{"compound": "Ruddlesden-Popper Sr₂TiO₄", "method": "TASK", "calculated excess of the least direct gap over the band gap in TASK [eV]": 0.14}
{"compound": "Be2 Te3 Zn1", "space_group": "Cc", "method": "TASK", "calculated excess of the least direct gap over the band gap in TASK [eV]": 0.37}
{"compound": "Mg2 S3 Zn1", "space_group": "Cc", "method": "TASK", "calculated excess of the least direct gap over the band gap in TASK [eV]": 0.00}